Computed values

gas-phase dissociative electron attachment e⁻ + AlH(SiMe3) → Al(SiMe3)⁻ + H | ωB97M-V//ωB97X-D3(BJ) (remark: not checked against measurements) | thermodynamic energy threshold E_thr at 0 K 1.76 eV
reaction TiCl4* + SiH3* → TiCl3* + SiH3Cl* on Si-terminated TiSi(210) (axes b < c < a) | rev-vdW-DF2 | transition-state Ti–Cl bond length for the bond being broken 2.37 Å | dTS(Cl-Si), forming bond 2.83 Å | absolute value of the transition-state imaginary frequency, frozen slab 125 cm^-1 | net atomic Bader charges summed over the adsorbate in the transition state -1.03 e | ZPVE correction to the forward barrier height -0.02 eV
gas-phase dissociative electron attachment e⁻ + In(CH2SiMe3)Cl2 → In(CH2SiMe3)Cl + Cl⁻ | PBE0-D3(BJ)//ωB97X-D3(BJ) (remark: not checked against measurements) | thermodynamic energy threshold E_thr at 0 K 0.33 eV
Ag at the (11-21)[1-100] symmetric tilt grain boundary in hcp Ru, one solute atom per 0.84 nm² | DFT (PBEsol) (remark: only its sign in r2SCAN was checked against measurements) | change in Griffith work of interfacial separation per solute atom (Rice-Wang, negative if embrittling), solute kept at the site where cleavage finds it -1.99 eV
2H-WSe₂, W-site Li (Li_W) | DD-RSH-CAM (remark: a lower state may be missing) | acceptor ionization energy (−1/0) 0.50 eV | (−1/0) charge transition level below the CBM 1.01 eV | (−2/−1) charge transition level above the VBM 0.95 eV | (−2/−1) charge transition level below the CBM 0.56 eV
[Co(HO₂)(OH)(H₂O)₄] dissolved in water, octahedral, quartet, ligand bound by 1 O, protonated at O; ligand, in any protonation state: peroxide | B3LYP-D4/C-PCM with no outer waters | O–H bond length for the most positively charged H 0.971 Å | vibrational zero-point energy 330.3 kJ/mol | CN of Co 6
gas-phase ligand exchange between MoOF₄ and AlH(CH₃)₂ to form MoH(O)F₃ and Al(CH₃)₂F | ωB97X-D3(BJ) | internuclear separation of the reacting Mo–F bond in the first reactant 1.84 Å | Mayer bond order in reactant 1 of the Mo–F bond involved in the reaction 0.90 | Hirshfeld atomic charge on molybdenum in reactant 1 1.13 e | reacting Al-H bond distance in reactant 2 1.59 Å | Mayer bond order (MBO) of the reactive Al–H bond in the second reactant 0.94 | Hirshfeld (stockholder) charge of aluminum in the second reactant 0.55 e
zinc-blende AlP (F-43m), Sn on P's site | r²SCAN with HSE06 band edges (remark: such peaks were too low in GaN; this method missed its lab check on levels) | peak emission energy Eem for hole capture at charge -1 (if radiative) 1.06 eV
amorphous Al₂O₃ with 7.2 OH per 100 Å² of surface, reaction O-[C2H6ClSi]* + MoCl5 → O-MoCl4* + [C2H6ClSi]Cl at a full inhibitor layer of dichlorodimethylsilane (bound by SiMe2Cl2 + H* → SiC2H6Cl* + HCl; 3.6 per nm²), less one molecule per cell,, 1.11 nm² supercell, gas pressure 10 Pa | transition-state theory on r²SCAN+rVV10 (remark: not checked against measurements; an unconfirmed saddle; one patch of a glass that a learned potential made; the separated products may be too high; the slab has a lower form; with estimated vibrations) | log10 of the net rate per site in s⁻¹ at 250 °C, ignoring competing reactions -9.7 | log10 of the net rate per site in s⁻¹ at 400 °C, ignoring competing reactions -8.1 | log10 of the net rate per site in s⁻¹ at 550 °C, ignoring competing reactions -7.0
isolated neutral V–Lu atom pair, pair energy minus the sum of the isolated-atom energies, lowest state found | scalar-relativistic LDA (remark: not checked against measurements) | E_int at R = 0.7 Å 613.5 eV | E_int at R = 0.8 Å 348.8 eV | E_int at R = 0.9 Å 201.2 eV | E_int at R = 1 Å 119.0 eV | E_int at R = 1.1 Å 71.87 eV | E_int at R = 1.2 Å 43.53 eV
GeSi₃ (P4̄m2), Si-site Co (Co_Si), ordered alloy, Wyckoff 1c, site NN: 4 Si, d_avg = 2.36 Å | DD-RSH-CAM (remark: less sure for a partly filled d or f shell; this method missed its lab check) | acceptor ionization energy (−1/0) 0.37 eV | (−1/0) charge transition level below the CBM 0.53 eV
AlAs (F4̄3m), Te substituting for As at the (110) antiphase boundary, translated along the interface relative to the ideal geometry, total charge +1 | PBEsol on r²SCAN geometries (remark: not checked against measurements; the reference site may not be converged) | ΔE_seg (site adjacent to the fault plane, nearest position, negative = segregation favored) 0.132 eV | E_seg at the most stable site near the fault, negative for binding 0.000 eV